{"formula": "an extra Ir atom in amorphous Ta3N5", "case": "charge +2, mean over cells' lowest sites", "xc": "r2SCAN", "remark": "this method missed its lab check; a learned potential made the glass; charge or spin leaves the guest in some cells", "distance from Ir to its nearest atom [Å]": 2.01}